First-principles data

formula & system & functional & quadrupole coupling eQVzz/h of ²⁵Mg [MHz] & field-gradient asymmetry η & net spin on the atom (in its Voronoi cell) [electrons] \\
\hline
rocksalt MgO & Pd_Mg, charge +1, spin 1/2, about D4h symmetry, nucleus: Mg with 6 O at 2.07 to 2.15 Å, 3.01 Å from the atom with the most spin, mean of 8 alike & hybrid DFT (HSE06) & 1.85 & 0.55 & -0.002 \\